DFT results

1. Ba$_{2}$InTcO$_{6}$ (space group Fm$\bar{3}$m): DFT (r2SCAN) μ_Tc 1.15 Bohr magnetons, μ_O 0.04 Bohr magnetons
2. C$_{11}$H$_{11}$NO$_{5}$Zn (space group P2$_{1}$): r²SCAN+rVV10 shortest H–O distance 0.99 angstrom, shortest N–H distance 1.03 angstrom, shortest H–C distance 1.08 angstrom, shortest C–O distance 1.25 angstrom, nearest-neighbour C–C distance 1.39 angstrom, shortest Zn–O distance 1.93 angstrom
3. BaFeIrO$_{6}$ (space group P312): r²SCAN+U bare plasma frequency ω$_{pl}$ 0.32 eV, rms electron group velocity at E$_{F}$ 0.84 ×10⁵ m/s, resistivity–mean free path product (ρλ) 456 ×10⁻¹⁶ Ω m², smallest principal plasma frequency 0.12 eV, plasma frequency along the direction where it is highest 0.39 eV, figure of merit ρλ along the optimal transport axis 329 ×10⁻¹⁶ Ω m²
4. C$_{16}$H$_{13}$Br$_{2}$NO (space group P2$_{1}$/m): r²SCAN+rVV10 energy offset between the first and second valence bands 0.09 eV
5. W$_{2}$NI$_{8}$ (space group P$\bar{1}$): r²SCAN+U+rVV10 N(E$_{F}$) 0.24 per eV per atom
6. Sr$_{3}$Cr$_{2}$MoO$_{9}$ (space group P$\bar{3}$m1): r²SCAN+U shifted to the HSE06 gap long-wavelength refractive index 2.40, electronic dielectric constant 5.75, n(589 nm) 2.66, optical anisotropy Δn in the long-wavelength limit 0.076, Δn at 589 nm 0.159, photon energy at which the direct absorption coefficient reaches 1 μm⁻¹ 2.74 eV
7. CaV$_{2}$O$_{6}$ (space group C2/m): DFT (r2SCAN) occupation n_3d per V atom 2.9, centroid of the occupied V 3d PDOS (E$_{VBM}$ = 0) -3.16 eV, occupation n_2p per O atom 4.8, centroid of the occupied O 2p PDOS (E$_{VBM}$ = 0) -2.11 eV
8. AgIn(SeO4)2 (space group C2/m): r²SCAN+SOC E$_{g}$ (r2SCAN+SOC) 1.45 eV